Calculated properties

crystal, space group, system, method, remark, result
bare rutile GeO2(110), -, "etch step *GeBr + HBr(g) → *GeBr-Br + H (on 1 O) (HBr splitting its H-Br bond; once the site has reacted with 1 HBr), 1.07 nm² cell", r²SCAN+rVV10, sensitive to the slab's thickness, slab HOMO energy vs. vacuum before the reaction step -7.97 eV; lowest unoccupied level of the slab relative to the vacuum level before reaction -5.82 eV
bromine at the coincidence-lattice interface between the (001) faces of Mo and TiN, -, "substituting for Mo 1.8 Å from the interface plane, one solute atom per 0.79 nm², matched at 8:9 surface cells, rotated by 45°, TiN strained by -0.7% and -0.7%", DFT (r2SCAN), "not checked against measurements; an idealized interface, with no sites tried inside the TiN", segregation energy from substitutional solution in bulk molybdenum (negative when the solute is bound) -3.02 eV
diffusion of the pair of substitutional Ge and a vacancy on Al sites along the Σ5 (210)[001] symmetric tilt grain boundary in L12 Al3Sc, -, -, DFT (r2SCAN), not checked against measurements, energy of the defect at the boundary minus that of the same defect in bulk Al₃Sc -1.26 eV
hexagonal La2O3, P-3m1, "Co on La's site, net spin 4 μB at charge 0 and 3 μB at charge -1", DD-r²SCAN + one-dimensional multiphonon theory with HSE06 coupling, "the host also self-traps holes; from an extrapolated curve; other routes probably dominate; such values missed their lab check badly, and real capture can be far faster", "direct multiphonon hole capture cross-section at 300 K, charge state -1 1.2e-18 cm²"
single Ge interstitial in H-free a-SiOC containing 9% C, -, "charge +2, Fermi level at mid-gap, mean over cells' lowest sites", r²SCAN+rVV10 on r²SCAN geometries, not checked against measurements; the glass is a bond-switching model, incorporation energy with respect to bulk Ge 2.80 eV; incorporation energy relative to an isolated Ge atom -1.25 eV
a 4-layer stack of GaSe in AbbA BaaB AccA CaaC stacking, -, "sites lettered from the bottom, anions in capitals", HSE06 on r²SCAN+rVV10 geometries, not checked against measurements, VB maximum at 0.08 of the Γ-to-M segment (upper vacuum level set to zero) -5.740 eV; layer 1 contribution to the VBM (layers counted from the bottom) 13 %; layer 2 contribution to the VBM (layers counted from the bottom) 36 %; layer 3 contribution to the VBM (layers counted from the bottom) 37 %; layer 4 contribution to the VBM (layers counted from the bottom) 14 %; CBM energy at the Γ point referenced to the top-surface vacuum level -3.611 eV
gas-phase dissociative ionization WCl₅(thf) + e⁻ → WCl₅ + C4H8O⁺ + 2 e⁻, -, thf: tetrahydrofuran, PBE0-D3(BJ)//ωB97X-D3(BJ), not checked against measurements, thermodynamic threshold energy at 0 K 10.08 eV
"MoNBr₂_ads + H_ads → MoNBr_ads + HBr_ads on Mo₂N(001) (β phase, Mo/N-terminated)", -, -, RPBE//rev-vdW-DF2, "no saddle, and the path may rise further", ΔE_max of the proposed path vs. separately adsorbed reactants 2.37 eV
uncoated AlN(10-10) substrate, -, "ordered monolayer of the sulfonic acid C4H10O3S (R-SO3H → RSO3* + H*, R = butyl, H* on a surface anion), 4.32 molecules per nm², 2 per cell", rev-vdW-DF2, -, number of gauche defects in the tails 0 per cell; ⟨N_bonds⟩ (molecule–surface) 1.5 per molecule; mean O_ads–Al_surf bond length 1.83 angstrom
B at an Ti site in a-TiSi, -, mean over sites, DFT (r2SCAN), not checked against measurements; a learned potential made the glass, E_f of the substitutional defect relative to bulk B and bulk Ti 2.52 eV
the reaction Al(Me-amd)I* → Al(Me-amd)* + I* on Al-terminated NiAl(100), -, "Me-amd: N,N'-dimethylacetamidinate", RPBE//rev-vdW-DF2, -, forward activation barrier from the adsorbed reactant 0.72 eV
isolated Ni adatom at the B-type step (triangular microfacet) on Pt(111), -, -, transition-state theory on PBEsol, the same calculation in r2SCAN+rVV10 missed its lab check on barriers, periphery-diffusion hopping rate per path along the foot of the step at 25 °C 560000 s⁻¹; periphery-diffusion hopping rate per path along the foot of the step at 100 °C 1.2e+07 s⁻¹; periphery-diffusion hopping rate per path along the foot of the step at 250 °C 3.8e+08 s⁻¹; periphery-diffusion hopping rate per path along the foot of the step at 400 °C 2.6e+09 s⁻¹
TiSi, Pnma, "randomly placed F atoms on Si sites, 6.2 per 100 lattice sites, or 12% of the Si sites", r²SCAN on PBEsol geometries, many defects may have changed form on relaxing, "electronic density of states at the Fermi energy, N(E_F) 0.44 states/(eV atom)"
cleavage of the Si-O bond in the HSQ model cluster SiH₂(OSiH₃)-OSiH₃ by aqueous F⁻, -, "3 further explicit waters, etchant at 1 mol/L, associative path", LC-ωPBE-D3(BJ)/SMD//B3LYP-D4, "this method missed its lab check; the change with temperature is unreliable; rough, as its top isn't a saddle", base-10 logarithm of the per-bond Eyring rate in s⁻¹ at 80 °C and an etchant concentration of 1 mol L⁻¹ 0.2
the reaction Co(CH2CHCH2)(CO)3* → Co(CO)3* + CH2CHCH2* on Co/Si-terminated CoSi(100) precovered with 5.1 I per nm², -, 1.56 nm² cell, harmonic transition-state theory on optB88-vdW//rev-vdW-DF2, "the same calculation in rev-vdW-DF2 missed its lab check on clean surfaces' barriers; may be too fast, as any rise to the separated fragments isn't counted", "200 °C forward rate constant, log10(k/s⁻¹) 3.2; 300 °C forward rate constant, log10(k/s⁻¹) 4.5; 400 °C forward rate constant, log10(k/s⁻¹) 5.4"
porous OSG (SiCOH) network of composition Si₂₇C₁₈O₄₅H₅₄ with three Si atoms for every two methyl groups, -, "reaction Si-CH3 + CH3OH → Si-OCH3 + CH4 of one molecule with one Si-CH3 bond, at one 1.84 Å bond picked for a low transition state, with the attacked Si bonded to 3 O and 1 C, and the leaving C to 3 H and 1 Si at angles of 111°, 111° and 112° to the bond", r²SCAN on r²SCAN+rVV10 geometries, the same calculation in r2SCAN+rVV10 missed its lab check on reaction energies; the glass is a bond-switching model, "reaction energy (relative to the gas-phase molecule and pristine glass, by-product in the gas phase, negative if exothermic) -1.24 eV"
reaction chd* → cyclo[CH₂CHCHCHCHCH]* + H* on Mo(110) precovered with 1.7 C₆H₆ per nm², -, "1.75 nm² cell, chd: 1,3-cyclohexadiene", harmonic transition-state theory on RPBE//rev-vdW-DF2, "any barrier to entering the layer is left out; may be too fast, as any rise to the separated fragments isn't counted", "base-10 logarithm of the reaction probability per incident gas molecule at 300 °C, if not blocked by the layer -1.6"
Mn_2/GaAs(110) (clean surface), -, unreacted with the surface, rev-vdW-DF2, "the same calculation in r2SCAN+rVV10 missed its lab check; an atom lies within the surface; the heaped form may be barely stable, or a saddle", E_upright/heaped − E_flat -0.38 eV
the reaction SiCl2F* → SiCl2* + F* on Si/Ti-terminated C54-TiSi2(131) (axes a < b < c), -, -, optB88-vdW//rev-vdW-DF2, not checked against measurements, reaction energy for separately adsorbed reactants and products -0.77 eV
amorphous InGaZnO_x (In/Ga/Zn molar ratio 2/3/1), -, "Zn atom (bonded to 3 O and 1 H; to 4 O without the defect; 1.66 Å from the defect) at an O vacancy holding one H (charge -1; as H on metal; the missing O was bonded to 1 In, 1 Ga and 2 Zn; nearest metals Zn at 1.8 Å, Zn at 1.9 Å, Ga at 2.1 Å, In at 2.4 Å and In at 3.4 Å)", DFT (r2SCAN), "such values missed their lab check; a learned potential made the glass; metals trap two of the electrons, and in HSE06 such forms are almost never as stable as charge +1", ⁶⁷Zn quadrupolar coupling constant C_Q 18.9 MHz; asymmetry η_Q of the quadrupole coupling tensor 0.49
aqueous cleavage of the Ti-N bond of Ti(NH2)3-NHTi(NH2)3 (a cluster model of a nitrogen-rich nitride of Ti) by HO2⁻ (keeping its O-O bond), -, "3 further explicit waters, etchant at 1 mol/L, a path on which the metal first binds the new group", PBE0-D3(BJ)/SMD//B3LYP-D4, "this method missed its lab check; includes the metal's uptake of water; the metal may hold too few waters; forms with a further bridge, which can be much lower, were left out", "ΔG(separated reactants → reactant complex) at 25 °C -275.9 kJ mol⁻¹; ΔG‡(TS1) vs. separated reactants (Ti–O formation + H transfer, 25 °C) -277.9 kJ mol⁻¹; relative Gibbs energy of intermediate 1 (bond intact, new group other than H2O on the metal center, 25 °C, separated reactants = 0) -279.1 kJ mol⁻¹; ΔG of the second intermediate vs. separated reactants (bond intact, new ligand other than H2O on the metal, 25 °C) -310.5 kJ mol⁻¹; free energy of the H-transfer transition state TS3 relative to the isolated reactants at 25 °C -311.1 kJ mol⁻¹; free-energy change from the separated reactants to the third intermediate at 25 °C (scissile bond intact, incoming non-water group coordinated to the metal) -326.2 kJ mol⁻¹"
"(0001) surface of fluorinated α-Al₂O₃, 15.3 F atoms/nm²", -, "ligand transfer F* + SiCl4 → Cl* + SiFCl3, which hands Cl to a top Al atom (originally bonded to 3 O and 3 F; already with 2 Cl in place of as many F), 1.37 nm² cell", transition-state theory on HSE06-D3(BJ)//r²SCAN+rVV10, r2SCAN+rVV10 missed its lab check on barriers; a higher saddle may lie on the way; a lower path may exist; a surface atom is also pulled from its site, "log10 r (r in s⁻¹ per free site) from the gas phase at 1 Torr, 150 °C -26.0; log10 r (r in s⁻¹ per free site) from the gas phase at 1 Torr, 250 °C -20.4; log10 r (r in s⁻¹ per free site) from the gas phase at 1 Torr, 350 °C -16.6; log10 of the rate constant (s⁻¹) from the adsorbed state at 150 °C -20.2; log10 of the rate constant (s⁻¹) from the adsorbed state at 250 °C -13.7; log10 of the rate constant (s⁻¹) from the adsorbed state at 350 °C -9.3"
Zn(N(CH₃)₂)(C₂H₅)* → Zn(C₂H₅)* + N(CH₃)₂* on the W(110) surface, -, -, r²SCAN+rVV10//rev-vdW-DF2, "the same calculation in rev-vdW-DF2 missed its lab check; no saddle, as the path falls straight to the products", energy barrier of the proposed pathway from the adsorbed reactant 0.07 eV
rutile GeO₂ (P42/mnm) with Cl/(Cl+O) = 1.04% (7.5×10²⁰ cm⁻³), -, "periodic array of neutral dopants, at the undoped r2SCAN lattice, no spin-orbit coupling", DFT (r2SCAN), the same calculation in HSE06 missed its lab check, computed shift in bandgap energy from the undoped to the doped crystal (host-like band edges) -0.008 eV
amorphous InGaZnO_x (In/Ga/Zn molar ratio 1/4/1), -, "Ga atom (with a share of the trapped electrons; neighbours O at 1.90, 1.91 and 1.97 Å; nearest metal In at 2.93 Å; 3.04 Å from the defect) at interstitial H (charge -1; as a hydroxyl; nearest metals Ga at 2.4 Å, In at 2.7 Å, Ga at 3.0 Å, Ga at 3.3 Å and Ga at 3.4 Å)", DFT (r2SCAN), "a learned potential made the glass; metals trap two of the electrons, and in HSE06 such forms are almost never as stable as charge +1; includes a lasting rearrangement of the glass", "gain ΔN_s in sphere-integrated s-state occupation, referenced to the same atom in the defect-free system 0.06"
an extra Br atom in amorphous Ti42Si8N50, -, "in one cell, at the highest saddle of the easiest endless path, with nearby atoms Ti 2.33, Si 2.39, Ti 2.49, Ti 2.55, N 2.60, N 2.65, N 2.66 Å away, without zero-point energy", RPBE on rescaled r²SCAN geometries, "not checked against measurements; the glass itself settled at a site, which makes this unsure; a most stable site has a host atom moved to another place, and a lower one may have been missed; an unconverged hop may be higher; for H in metallic glasses such barriers are mostly above the measured ones; a learned potential made the glass", activation energy for diffusion Q_d 4.40 eV
V_O–N complex near the a-La₂O₃/a-HfO₂ interface, -, 0.5 Å into the amorphous HfO2 from interface 1, HISS, one site in one model; includes a wider rearrangement of the stack; not checked against measurements, "N binding energy at fixed charge state q = +1 (free-atom reference, positive = bound) 4.33 eV"
antiferrodistortive STO, -, "ruthenium at the titanium position, charge +1, spin 3/2, about C1 symmetry, nucleus: O with 1 Ru at 1.90 Å, 1 Ti at 2.09 Å and 2 Sr at 2.72 Å, 1.9 Å from the atom with the most spin", PBEsol on HSE06 geometries, some of the distortion may be the host's own, ¹⁷O isotropic hyperfine coupling constant -1.52 MHz; A_dip(¹⁷O) (A∥ = A_iso + 2A_dip) 5.09 MHz; ¹⁷O quadrupolar coupling constant C_Q -3.67 MHz; site spin magnetisation (Voronoi-cell integration) 0.198 electrons
m-zirconium dioxide, -, "technetium at the zirconium position, net spin 2 μB at charge -3 and 1 μB at charge -4, in a metastable form at charge -4", DD-r²SCAN, one charge is never the lowest (negative U); the spin is unsure, generalised configuration coordinate offset ΔQ between the -3 and -4 charge states 3.90 amu^½ Å; peak atomic displacement for the -3/-4 charge-state pair 0.28 angstrom
β-Si₃N₄(0001) with F and NH coverages of 6.0 and 6.0 nm⁻², -, "etch step (*N)2(*NH)SiF + HCl(g) → (*N)(*NH)SiClF + *NH (HCl breaking the Si-N back bond (to *N)), 1.50 nm² cell", RPBE//r²SCAN+rVV10, r2SCAN+rVV10 missed its lab check on barriers; a higher saddle may lie on the way; the saddle covers only a later part of the step, E_a (from the adsorbed state) 2.06 eV; transition-state energy relative to the separated reactants 2.15 eV; overall energy barrier (largest rise from any state to a later one) 2.15 eV
In_P near the Al₂O₃/In-terminated InP(001) interface, -, "7.8 Å into the InP from interface 2, the lower cation-terminated (001) face of InP against Al2O3, at a site bonded to 4 In", hybrid DFT (HSE06), one site in one model, "total spin magnetisation in charge state -1 1 μ_B; d_min of the In atom (bond to In, q = -1) 2.670 angstrom; atomic charge of In in the intrinsic atomic orbital basis, charge state -1 -0.31 e; max. Hirshfeld spin per atom (In, q = -1) 0.26 μ_B"
Re_1 on clean MgO(100), -, -, r²SCAN+rVV10, this method missed its lab check on metal adatoms, "adatom adsorption energy, E_ads = E(slab+atom) − E(slab) − E(atom) -1.144 eV"